First-principles data

Calculations on a Cl atom (bonded to Si; Cl-Si 2.11 Å; one of 3 alike) of intact adsorbed SiCl4 on NH2- and H-passivated Si(100)-2×1 (one of each per dimer, NH2 lining one side of the row and H the other) (at a coverage of 0.85/nm²) with HSE06 ΔSCF on r2SCAN+rVV10 geometries (remark: its lab check passed, but had no case like this) yield a binding energy Eb of the chlorine 2p3/2 level with respect to the vacuum level of the surface without adsorbates (calibrated to one measured line) of 203.64 eV.
Calculations on a Cl atom (in Cl2MoO; bonded to Mo, and to Cu of the surface; one of 2 alike) of the adsorbed product of the step MoO2Cl2 → MoOCl2* + O* on adsorbate-free Cu(111) (at a coverage of 1.14/nm²) with RPBE ΔSCF on r2SCAN+rVV10 geometries (remark: its lab check passed, but had no case like this; not fully relaxed in its magnetic state; the product may have lower forms) yield a BE(Cl 2p3/2) relative to the Fermi edge with single-line experimental calibration of 198.82 eV.